Computed values

baddeleyite (zirconium(IV) oxide), Zr-site Ti next to Zr-site Ca, charge -1, spin 1/2, about C1 symmetry, nucleus: O with 3 Zr at 2.05 to 2.18 Å, 2.76 Å from the atom with the most spin; HSE06 hybrid DFT (remark: this charge is never the stable one); smallest-magnitude principal value of the ¹⁷O hyperfine tensor 0.39 MHz; ¹⁷O A-tensor eigenvalue of intermediate magnitude 0.45 MHz; ¹⁷O HFC principal value A_ii (greatest in magnitude) -8.50 MHz; core-polarisation term of the isotropic ¹⁷O HFCC 2.31 MHz